Crystal, Method, Remark, "Defect segregation energy, E_seg, from the NiSi2 bulk to the boundary (negative for attraction) [eV]"
diffusion of the pair of substitutional Cl and a vacancy on Si sites along the Σ5 (310)[001] symmetric tilt grain boundary in fluorite NiSi2, DFT-PBEsol, not checked against measurements, -0.68